Computed values

Task: estimate the LAK on r2SCAN geometries result for a Ga atom (bonded to 4 O at 1.83 to 1.88 Å) in amorphous InGaZnO₄ quenched at 270 K/ps (defect-free, quenched sample 2) (remark: such values missed their lab check; a learned potential made the glass).
Answer: nuclear quadrupole coupling constant C_Q of ⁷¹Ga -9.2 MHz